Computed values

ωB97M-V//ωB97X-D3(BJ) gives gaseous TiMeCl⁻ (anion of: chloro(methyl)titanium) (remark: a ground state's spin is unsure) a ground-state spin multiplicity of 2.